We ran SCAN+rVV10 on a neutral Pd antisite on the Pt site (Pd_Pt) (site 1 of 4) in AuPd₂Pt₉ (space group P4/mmm, No. 123) (supercell size: 24 atoms) and found that its density of states within about 0.4 eV of the Fermi level is 1.389 states/eV per atom. We ran r2SCAN on a neutral Cs vacancy in CsPdTe (space group C2/m) (36-atom cell) and found that its density of states within about 0.4 eV of the Fermi level is 0.421 states/eV per atom. When CN₂NbTi₂ (space group I4/mmm, No. 139) is calculated with PBEsol, the density of states within about 0.2 eV of the Fermi level is 0.344 states/eV per atom, the shear modulus (Hill average) is 205.4 GPa, the Young's modulus (Hill average) is 503.0 GPa, the elastic constant C11 is 564.0 GPa, the elastic constant C12 is 230.5 GPa and the elastic constant C13 is 114.9 GPa. When a (112̄0)-oriented Ag₂Cu₄Ni surface (space group R3m, No. 160) (thickness t = 5.3 Å) is calculated with WC (remark: doubtful: it includes the strain energy of another functional's geometry), the surface energy is 1.8 J/m². We ran PBEsol on a substitutional Te impurity at the Po site (Te_Po) in MgO₆PoSr₂ (space group C2/m, No. 12) (substitution level 1/4) (remark: doubtful: the cell isn't fully relaxed) and found that its substitution energy is -2.3 eV. We ran optB88-vdW on a neutral Ta vacancy defect (Vac_Ta) (site 1 of 2) in RuSe₈Ta₃ (space group Cm, No. 8) (supercell size: 24 atoms) and found that its density of states within about 0.4 eV of the Fermi level is 0.597 states/eV per atom. We ran HSE06 on the (0001) surface of Rh3In4 (space group R-3m) (14.5 Å film) (remark: doubtful) and found that its work function is 4.2 eV. We ran SCAN+rVV10 on a (100)-oriented B₂Co₂Mg surface (space group I4/mmm, No. 139) (thickness t = 3.4 Å) and found that its density of states within about 0.2 eV of the Fermi level is 0.659 states/eV per atom. We ran PBEsol on a substitutional Ag impurity at the Pt site (Ag_Pt) in Al₃CuNi₃Pt (space group P4mm, No. 99) (substitution level 1/4) and found that its substitution energy is 1.2 eV. We ran LDA on a (001)-oriented film of GeSc (around 10 angstroms thick, outermost scandium swapped out for zirconium) and found that its work function is 3.8 eV. We ran optB88-vdW on a (010)-oriented Hf₅Ru₆Zr surface (space group Cmmm, No. 65) (thickness t = 6.8 Å) and found that its work function is 4.8 eV. When La2InGa (space group P4/mmm) is calculated with HSE06 (remark: doubtful: it includes the strain energy of another functional's geometry), the formation energy is -0.6 eV per atom. We ran r2SCAN on a (101)-oriented Al₃Zr₅ surface (space group I4/mcm, No. 140) (thickness t = 12.0 Å) and found that its mean distance to the nearest neighbour is 2.833 Å, its distance between the film's outermost nuclei is 10.63 Å and its shortest distance between two atoms is 2.700 Å. Measurements on CaO3Zr (GdFeO3-type perovskite, Pnma) find a bulk modulus of 154 GPa (isothermal, from high-pressure compression). We ran PBEsol on CaO₃Zr (space group R3̄, No. 148) and found that its bulk modulus is 136 GPa. When a substitutional Sc impurity at the Ba site (Sc_Ba) (12-fold site) in Ba₂Nb₂O₇ (space group P2₁, No. 4) (substitution level 1/8) is calculated with r2SCAN (remark: doubtful), the net spin moment of the cell is 0.333 μB and the largest spin moment on one atom is 0.052 μB. When a neutral As vacancy defect (Vac_As) (site 5 of 5) in Al₃As₅Ga₃Sb (space group Pm, No. 6) (24-atom cell, chemical potentials of the pure elements) is calculated with HSE06 (remark: doubtful: it includes the strain energy of another functional's geometry), the formation energy is 4.1 eV. We ran r²SCAN+D3(BJ)-ATM on a neutral vanadium vacancy defect (Va_V) (site 1 of 2) in HfMgO₆V₂ (space group R3, No. 146) (40-atom cell, chemical potentials of the pure elements) and found that its formation energy is 3.0 eV. We ran PBEsol on a (110)-oriented C₃GeSi₄ surface (space group Pmc2₁, No. 26) (thickness t = 8.6 Å) and found that its electron affinity is 4.3 eV. We ran r²SCAN+rVV10 on Al₄CoNi₄Ti (space group Cm, No. 8) and found that its density of states within about 0.2 eV of the Fermi level is 0.453 states/eV per atom. We ran HSE06 on the (100) surface of CdSn4Se5 (space group I4/m) (14.0 Å film) (remark: doubtful: it includes the strain energy of another functional's geometry) and found that its surface energy is 0.2 J/m². When a neutral Mg self-interstitial (Mgᵢ) in Cd₃Mg₃S₄Te₂ (space group Cm, No. 8) (supercell size: 36 atoms) is calculated with r2SCAN, the largest shift of a host atom is 3.436 Å. When a (010)-oriented NbNiRh surface (space group Amm2, No. 38) (thickness t = 7.2 Å) is calculated with HSE06, the work function is 4.2 eV. We ran r²SCAN+D4 on a (100)-oriented CdLi₂S₄Si surface (space group I4̄, No. 82) (thickness t = 14.0 Å) and found that its electron affinity is 2.8 eV. When a substitutional Al impurity at the Cd site (Al_Cd) in ordered Mg₀.₅Cd₀.₅I₂ (space group R3̄m, No. 166) (substitution level 1/4) is calculated with r²SCAN+D3(BJ) (remark: doubtful: the moment doesn't fit the electron count, so bands are partly filled on this k-mesh), the net spin moment of the cell is 0.778 μB and the largest spin moment on one atom is 0.359 μB. When the (100) surface of Ti3Al (space group I4/mmm) (3.9 Å film) is calculated with r2SCAN, the work function is 3.6 eV. When BiSb5Te8 (space group Immm) is calculated with MVS, the density of states within about 0.4 eV of the Fermi level is 0.356 states/eV per atom. When a (010)-oriented Ag₂Ba₂CaS₄ surface (space group C2/m, No. 12) (thickness t = 8.1 Å) is calculated with vdW-DF-C09, the ionization energy is 3.7 eV. We ran AM05 on a neutral Ge antisite on the Al site (Ge_Al) in Al₂Co₂Ge (space group P3̄m1, No. 164) (supercell size: 30 atoms) and found that its density of states within about 0.4 eV of the Fermi level is 0.573 states/eV per atom. We ran HSE06 on a (100)-oriented ordered GaP₀.₆As₀.₄ surface (space group Imm2, No. 44) (thickness t = 5.9 Å) and found that its electron affinity is 4.7 eV. When O₄PtRu (space group P2₁/c, No. 14) is calculated with LDA, the calculated band gap is 0.0 eV. We ran HSE06 on a (112̄0)-oriented GaInTe surface (space group P3m1, No. 156) (thickness t = 6.2 Å) and found that its work function is 3.7 eV. We ran r2SCAN on a (100)-oriented Cu₂SSe₂Si surface (space group Cmc2₁, No. 36) (thickness t = 17.0 Å) and found that its calculated smallest direct gap is 1.536 eV.